First-principles data

Formula  Space group  Case  Theory  Remark  Result
CoSi2  Fm-3m  randomly placed interstitial C atoms, 12.1 per 100 lattice sites, begun on the site that a DFT search chose  PBEsol  the interstitials may not be on their most stable site; the lattice partly rebuilt itself on relaxing; some light atoms bonded to each other; not fully relaxed  ρ_calc 4.86 g/cc; volume dilatation referred to a perfect lattice of as many sites (uncertain by no less than 0.5 percentage points) 8.6 %
W-doped t-HfO2 (P42/nmc) with 6.25% of cation sites substituted and 3.12% of cation sites vacant for charge compensation  -  stress-free, one quasi-random Hf29W2O64 cell  r2SCAN+rVV10  the tetragonal cell is distorted, and is tetragonal only on average  mass density ρ 10.217 g/cc
solid Al(C11H24N3)3 (C11H24N3 has SMILES CCN(CC)C(=NC(C)C)[N-]C(C)C)  -  molecular crystal, space group C2/c, 2 formula units per primitive cell, hypothetical packing copied from the In analogue  rev-vdW-DF2  -  ρ_calc 1.086 g/cc; unique-axis cell parameter 12.061 Å
charge-compensated P-doped monoclinic Hf0.5Zr0.5O2 (P21/c) with P on 12.5% of the metal sites and metal vacancies on 3.12% of the metal sites  -  stress-free, one quasi-random Zr14Hf13P4O64 cell  r2SCAN+rVV10  -  mass density ρ 7.177 g/cc; effective frequency of the polar phonons 331 cm⁻¹
monoclinic Hf0.5Zr0.5O2, space group P21/c, doped with aluminum (12.5% of cation sites) and containing 3.12% compensating oxygen vacancies  -  clamped to the polar phase's (001) plane at -2% biaxial strain, in its own lowest orientation, one quasi-random Hf14Zr14Al4O62 cell  r2SCAN+rVV10  -  mass density ρ 7.705 g/cc; effective frequency of the polar phonons 351 cm⁻¹
monoclinic ZrO2, space group P21/c, doped with lanthanum (12.5% of cation sites) and containing 3.12% compensating oxygen vacancies  -  clamped to the polar phase's (111) plane at +2% biaxial strain, in its own lowest orientation, one quasi-random Zr28La4O62 cell  r2SCAN+rVV10  -  mass density ρ 6.002 g/cc; effective frequency of the polar phonons 310 cm⁻¹
Mg-V co-doped wurtzite AlN with 4.17% Mg and 2.08% V on the cation sites  -  stress-free, one quasi-random Al45Mg2VN48 cell  r2SCAN+rVV10  -  mass density ρ 3.279 g/cc; effective polar phonon frequency perpendicular to the c axis 661 cm⁻¹; effective polar phonon frequency for E ∥ c 602 cm⁻¹
polar Pca2₁ phase of HfO2 with 6.25 cat.% Y and compensating vacancies on 1.56% of O sites  -  (001) film at +2% biaxial strain, one quasi-random Hf30Y2O63 cell  r2SCAN+rVV10  -  mass density ρ 9.855 g/cc; effective frequency of the polar phonons 282 cm⁻¹
Si-alloyed polar Pca2₁ HfO2 with Si on 6.25% of cation sites  -  (111) film at 0% biaxial strain, one quasi-random Hf30Si2O64 cell  r2SCAN+rVV10  -  mass density ρ 10.139 g/cc; effective frequency of the polar phonons 293 cm⁻¹
solid In(hfac)3  -  molecular crystal, space group P21/c, 4 formula units per primitive cell, hypothetical packing copied from the Cr analogue  rev-vdW-DF2  -  ρ_calc 2.200 g/cc; unique-axis cell parameter 12.977 Å
polar Pca2₁ phase of Hf0.5Zr0.5O2 with 6.25 cat.% Y and compensating vacancies on 1.56% of O sites  -  (001) film at -2% biaxial strain, one quasi-random Hf15Zr15Y2O63 cell  r2SCAN+rVV10  -  mass density ρ 8.236 g/cc; effective frequency of the polar phonons 320 cm⁻¹
Ge-doped monoclinic Hf0.25Zr0.75O2 (P21/c) with 6.25% of cation sites substituted  -  stress-free, one quasi-random Zr23Hf7Ge2O64 cell  r2SCAN+rVV10  -  mass density ρ 6.750 g/cc; effective frequency of the polar phonons 345 cm⁻¹
HfO2 (polar orthorhombic, No. 29) doped with Al and Nb on 6.25% and 6.25% of the cation sites respectively  -  stress-free, one quasi-random Hf28Al2Nb2O64 cell  r2SCAN+rVV10  -  mass density ρ 9.931 g/cc; effective frequency of the polar phonons 306 cm⁻¹
cubic Al  #225  randomly distributed H interstitials, 12.0 per 100 lattice sites  PBEsol  -  ρ_calc 2.69 g/cc; volume dilatation referred to a perfect lattice of as many sites (uncertain by no less than 0.5 percentage points) 3.1 %
ZrN  Fm-3m  randomly placed H atoms on N sites, 5.8 per 100 lattice sites, or 12% of the N sites  PBEsol  -  ρ_calc 7.29 g/cc; volume dilatation referred to a perfect lattice of as many sites (uncertain by no less than 0.5 percentage points) 0.0 %
tetragonal ZrAl3  #139  randomly distributed O interstitials, D023 structure, 2.9 per 100 lattice sites  PBEsol  -  ρ_calc 4.16 g/cc; volume dilatation referred to a perfect lattice of as many sites (uncertain by no less than 0.5 percentage points) 1.6 %
Mg-Si co-doped wurtzite GaN with 8.33% Mg and 8.33% Si on the cation sites  -  (0001) film at 0% biaxial strain, one quasi-random Ga40Mg4Si4N48 cell  r2SCAN+rVV10  -  mass density ρ 5.658 g/cc; effective polar phonon frequency perpendicular to the c axis 556 cm⁻¹; effective polar phonon frequency for E ∥ c 532 cm⁻¹
polar orthorhombic (Pca21) ZrO2 with La on 6.25% of the cation sites, Si on 3.12% of the cation sites and compensating vacancies on 1.56% of the O sites  -  stress-free, one quasi-random Zr29La2SiO63 cell  r2SCAN+rVV10  -  mass density ρ 5.940 g/cc; effective frequency of the polar phonons 262 cm⁻¹
wz-Al0.75Sc0.25N with a cation-site Ga concentration of 8.33%  -  (0001) film at -3% biaxial strain, one quasi-random Al32Sc12Ga4N48 cell  r2SCAN+rVV10  -  mass density ρ 3.723 g/cc; effective polar phonon frequency perpendicular to the c axis 647 cm⁻¹; effective polar phonon frequency for E ∥ c 573 cm⁻¹
am-ZrO2  -  -  r2SCAN+rVV10  a learned potential made the glass  material density 5.51 g/cc
wz-AlN with a cation-site Sc concentration of 25%  -  stress-free, one quasi-random Al36Sc12N48 cell  r2SCAN+rVV10  -  mass density ρ 3.366 g/cc; effective polar phonon frequency perpendicular to the c axis 628 cm⁻¹; effective polar phonon frequency for E ∥ c 519 cm⁻¹
solid Ni(C4H10O2PS2)2 (C4H10O2PS2 has SMILES CCOP(=S)([S-])OCC)  -  molecular crystal, space group P21/c, 2 formula units per primitive cell  rev-vdW-DF2  -  ρ_calc 1.660 g/cc; unique-axis cell parameter 9.917 Å; Γ-point frequency of the lowest optical branch 30 cm⁻¹
solid Ga2(C2H4S2)2(Me)2 (C2H4S2 has SMILES [S-]CC[S-])  -  molecular crystal, space group P-1, 1 formula unit per primitive cell  rev-vdW-DF2  -  ρ_calc 1.994 g/cc; Γ-point frequency of the lowest optical branch 48 cm⁻¹
silicon-rich hydrogenated amorphous silicon nitride (SiN:H) with 13% H  -  -  r2SCAN+rVV10  the glass is a bond-switching model  material density 2.63 g/cc